Formula	Space group	Theory	D_calc [g/cm³]	Energy relative to competing phases [meV per atom]	Cohesive energy [eV per atom]
tetragonal AgHgAuI4	I-4	r2SCAN+rVV10	6.72	61	2.11